| crystal | system | theory | remark | result |
|---|---|---|---|---|
| amorphous Si2N2O with 1.7 NH2, 3.4 OH and 3.4 NH per nm² | reaction N-H* + Ru(tmm)(CO)3 → N-Ru(CO)3(tmm·H)* (Ru(tmm)(CO)3 = tricarbonyl(trimethylenemethane)ruthenium), 1.18 nm² cell | r2SCAN+rVV10 | its edge-sharing tetrahedra may be unusually reactive; one patch of a glass that a learned potential made; the slab has a lower form | final-state (FS) bond length of the new H–C bond 1.09 angstrom; final-state (FS) bond length of the new Ru–N bond 2.14 angstrom |
| amorphous Si3N4 with 4.3 NH2 and 4.3 NH per nm², carrying the product of Ru(chd)(CO)3 → Ru(chd)(CO)2* + CO | reaction Ru(chd)(CO)2* + H2 → RuH(CO)2(chd·H)* (and then RuC8H10O2 leaves to the gas), 1.16 nm² cell | r2SCAN+rVV10 | its edge-sharing tetrahedra may be unusually reactive; one patch of a glass that a learned potential made; the slab has a lower form | final-state (FS) bond length of the new H–C bond 1.17 angstrom; final-state (FS) bond length of the new Ru–H bond 1.62 angstrom |
| amorphous Ta2O5 with 4.7 OH per nm² | reaction O-H* + Ru(chd)(CO)3 → O-Ru(CO)3(chd·H)* (Ru(chd)(CO)3 = tricarbonyl(1,3-cyclohexadiene)ruthenium), 1.27 nm² cell | r2SCAN+rVV10 | one patch of a glass that a learned potential made; other bonds change too; the slab has a lower form | final-state (FS) bond length of the new H–C bond 1.09 angstrom; final-state (FS) bond length of the new Ru–O bond 2.09 angstrom |
| OH-terminated amorphous Al2O3 (7.2 OH nm⁻²) | reaction O-H* + IMe → O* and (IMe·H)* (IMe = 1,3-dimethylimidazol-2-ylidene), 1.11 nm² cell | r2SCAN+rVV10 | one patch of a glass that a learned potential made; the slab has a lower form | final-state (FS) bond length of the new H–C bond 1.09 angstrom |
| otherwise H-terminated 4H-SiC(000-1) | reaction NH2* → NH* + H* (decomposition of an adsorbed fragment; the group's H moves to a surface C atom that is two bonds from its site) at two neighbouring top atoms (C-NH2 and bare C), 0.98 nm² cell | r2SCAN+rVV10 | - | formed H-C bond length in the final state (FS) 1.10 angstrom |
| Si(100)-(2×1) with two H per dimer, one on each dimer atom | reaction Si-H* + Ru(dmbd)(CO)3 → Si-Ru(CO)3(dmbd·H)* (Ru(dmbd)(CO)3 = tricarbonyl(2,3-dimethylbutadiene)ruthenium), 1.18 nm² cell | r2SCAN+rVV10 | - | final-state (FS) bond length of the new H–C bond 1.14 angstrom; final-state (FS) bond length of the new Ru–Si bond 2.53 angstrom |
| Cu2O(100) with 5.6 bridging OH per nm² (a model of copper's native oxide) | reaction O-H* + Ru(PhEt)(Et-chd) → O-Ru(Et-chd)(PhEt·H)* (Ru(PhEt)(Et-chd) = (1-ethyl-1,4-cyclohexadiene)(ethylbenzene)ruthenium), 1.43 nm² cell | r2SCAN+rVV10 | - | final-state (FS) bond length of the new H–C bond 1.10 angstrom; final-state (FS) bond length of the new Ru–O bond 2.17 angstrom |
| otherwise H-covered diamond(001)-2×1 | reaction CH3* → CH2* + H* (decomposition of an adsorbed fragment; the group's H moves to a surface C atom that is bonded to its site) at the two atoms of one dimer (C-CH3 and bare C), 1.01 nm² cell | r2SCAN+rVV10 | - | formed H-C bond length in the final state (FS) 1.09 angstrom |